First-principles data

Formula & Symmetry & System & Method & Remark & Computed E$_{g}$ [eV] \\
\hline
ZnSn$_{3}$O$_{4}$ (zinc tin oxide) & Pmm2, No. 25 & at 4.5 GPa & HSEsol & doubtful: the step to a band edge, which was taken from another method's bands, may not hold here & 0.44 \\